DD-RSH-CAM with spin-orbit coupling gives NaYPO$_{4}$F in C2/m a calculated DD-RSH-CAM minimum direct gap minus fundamental gap of 0.06 eV. DD-RSH-CAM with spin-orbit coupling gives MgCdO2 in R-3m a calculated DD-RSH-CAM minimum direct gap minus fundamental gap of 0.50 eV. DD-RSH-CAM with spin-orbit coupling predicts that GeSiS3 in P21/c has a calculated DD-RSH-CAM minimum direct gap minus fundamental gap of 0.00 eV. DD-RSH-CAM with spin-orbit coupling gives strontium bismuth oxide (Sr$_{4}$Bi$_{2}$O) in I4mm a calculated DD-RSH-CAM minimum direct gap minus fundamental gap of 0.15 eV. DD-RSH-CAM with spin-orbit coupling predicts that Pb2Pa2O7 in Fd-3m has a calculated DD-RSH-CAM minimum direct gap minus fundamental gap of 0.04 eV. DD-RSH-CAM with spin-orbit coupling gives Li2Ba4Cd3As6 in Cmcm a calculated DD-RSH-CAM minimum direct gap minus fundamental gap of 0.06 eV. DD-RSH-CAM with spin-orbit coupling predicts that cesium tantalum oxide (Cs$_{3}$TaO$_{4}$) in Pnma has a calculated DD-RSH-CAM minimum direct gap minus fundamental gap of 0.00 eV. DD-RSH-CAM with spin-orbit coupling gives yttrium titanium tin oxide (Y$_{4}$Ti$_{3}$SnO$_{14}$) in R-3m a calculated DD-RSH-CAM minimum direct gap minus fundamental gap of 0.05 eV. DD-RSH-CAM with spin-orbit coupling gives cesium hafnium oxide (Cs$_{2}$HfO$_{3}$) in Cmcm a calculated DD-RSH-CAM minimum direct gap minus fundamental gap of 0.02 eV. DD-RSH-CAM with spin-orbit coupling gives wurtzite-derived Zn$_{2}$SbN$_{3}$ a calculated DD-RSH-CAM minimum direct gap minus fundamental gap of 0.00 eV. DD-RSH-CAM with spin-orbit coupling gives BaLa2MgO5 in Immm a calculated DD-RSH-CAM minimum direct gap minus fundamental gap of 0.21 eV. DD-RSH-CAM with spin-orbit coupling gives copper cadmium oxide (Cu$_{2}$CdO$_{4}$) in I4$_{1}$/a a calculated DD-RSH-CAM minimum direct gap minus fundamental gap of 0.00 eV. DD-RSH-CAM with spin-orbit coupling predicts that MgAg$_{2}$GeS$_{4}$ in I-4 has a calculated DD-RSH-CAM minimum direct gap minus fundamental gap of 0.00 eV. DD-RSH-CAM with spin-orbit coupling gives cubic double perovskite WMgBa$_{2}$O$_{6}$ a calculated DD-RSH-CAM minimum direct gap minus fundamental gap of 0.06 eV. DD-RSH-CAM with spin-orbit coupling predicts that PbSO3 in Pnma has a calculated DD-RSH-CAM minimum direct gap minus fundamental gap of 0.00 eV. DD-RSH-CAM with spin-orbit coupling predicts that magnesium cadmium zinc sulfide (Mg$_{2}$CdZnS$_{4}$) in Pmn2$_{1}$ has a calculated DD-RSH-CAM minimum direct gap minus fundamental gap of 0.00 eV.